formula & system & theory & remark & log10 of the unblocked reaction probability per gas-surface encounter at 300 °C (no blocking by the layer) \\
\hline
the reaction H2O2* → OOH* + H* on Ir(111) precovered with 7.8 CO per nm² & 1.03 nm² cell & harmonic transition-state theory on optB88-vdW//rev-vdW-DF2 & the same calculation in rev-vdW-DF2 missed its lab check on clean surfaces' barriers; the layer rearranges into a higher form than its reference, and a lower one may exist; any barrier to entering the layer is left out & -3.5 \\
the reaction NH3* → NH2* + H* on Mo(321) precovered with 7.2 Br per nm² & 1.11 nm² cell & harmonic transition-state theory on r²SCAN+rVV10//rev-vdW-DF2 & the same calculation in rev-vdW-DF2 missed its lab check on clean surfaces' barriers; any barrier to entering the layer is left out & -0.4 \\
the reaction Rh(C2H4)2(Cp)* → Rh(C2H4)2* + (Cp)* on Rh(111) precovered with 10.2 O per nm² & 1.57 nm² cell & harmonic transition-state theory on optB88-vdW//rev-vdW-DF2 & the same calculation in rev-vdW-DF2 missed its lab check on clean surfaces' barriers; the barrier may be too high, as the path starts above the reactants' lowest state; DFT didn't follow the whole path; may be too fast, as any rise to the separated fragments isn't counted & -5.5 \\
surface reaction NbCl$_{5}$* → NbCl$_{4}$* + Cl* over Si-terminated NbSi$_{2}$(10$\bar{1}$2) with a preadsorbed Cl density of 7.8 per nm² & supercell area of 1.53 nm² & harmonic transition-state theory on r²SCAN+rVV10//rev-vdW-DF2 & the same calculation in rev-vdW-DF2 missed its lab check on clean surfaces' barriers; the layer has a lower arrangement that the search missed; the saddle has no imaginary mode on a rigid slab; the surface itself rearranges; the layer rearranges into a higher form than its reference, and a lower one may exist; may be too fast, as any rise to the separated fragments isn't counted & -25.0 \\